DFT results

tetragonal Cd₂GeSe₄ (I4̄2m, no. 121) by r2SCAN + SOC -> VB spin splitting 0.00 meV, spin splitting of the conduction band 0.00 meV
triclinic C₂₆H₂₉NO₆ (P1, no. 1) by r2SCAN + SOC -> VB spin splitting 0.00 meV, spin splitting of the conduction band 0.00 meV
orthorhombic CaY₂Te₄ (Cmcm, no. 63) by r2SCAN + SOC -> VB spin splitting 0.00 meV, VB spin-splitting coefficient α 0.00 eV Å, spin splitting of the conduction band 0.00 meV, conduction band spin splitting parameter αc 0.00 eV Å
triclinic Bi₂CuVO₇ (P1̄, no. 2) by r2SCAN + SOC -> VB spin splitting 0.00 meV, VB spin-splitting coefficient α 0.00 eV Å, spin splitting of the conduction band 0.00 meV, conduction band spin splitting parameter αc 0.00 eV Å
rhombohedral Ag₃WO₃F₃ (R3, no. 146) by r2SCAN + SOC -> VB spin splitting 72 meV, spin splitting of the conduction band 0.00 meV
Tl2SnCl2F4 (C2/m) by r2SCAN + SOC -> VB spin splitting 0.00 meV, VB spin-splitting coefficient α 0.00 eV Å, spin splitting of the conduction band 0.00 meV, conduction band spin splitting parameter αc 0.00 eV Å
triclinic C₉H₉N₅O (P1̄, no. 2) by r2SCAN + SOC -> VB spin splitting 0.00 meV, VB spin-splitting coefficient α 0.00 eV Å, spin splitting of the conduction band 0.00 meV, conduction band spin splitting parameter αc 0.00 eV Å
UB2O6 (C2/c) by r2SCAN + SOC -> VB spin splitting 0.00 meV, VB spin-splitting coefficient α 0.00 eV Å, spin splitting of the conduction band 0.00 meV, conduction band spin splitting parameter αc 0.00 eV Å
Ruddlesden–Popper Li₂SrTa₂O₇ (Cmcm, no. 63) by r2SCAN + SOC -> VB spin splitting 0.00 meV, VB spin-splitting coefficient α 0.00 eV Å, spin splitting of the conduction band 0.00 meV, conduction band spin splitting parameter αc 0.00 eV Å
hexagonal Sr₇H₁₂Cl₂ (P6̄, no. 174) by r2SCAN + SOC -> VB spin splitting 0.00 meV, spin splitting of the conduction band 18 meV
tetragonal BaCaBiH (P4/nmm, no. 129) by r2SCAN + SOC -> VB spin splitting 0.00 meV, VB spin-splitting coefficient α 0.00 eV Å, spin splitting of the conduction band 0.00 meV, conduction band spin splitting parameter αc 0.00 eV Å
monoclinic AlHBr₄ (C2/c, no. 15) by r2SCAN + SOC -> VB spin splitting 0.00 meV, VB spin-splitting coefficient α 0.00 eV Å, spin splitting of the conduction band 0.00 meV, conduction band spin splitting parameter αc 0.00 eV Å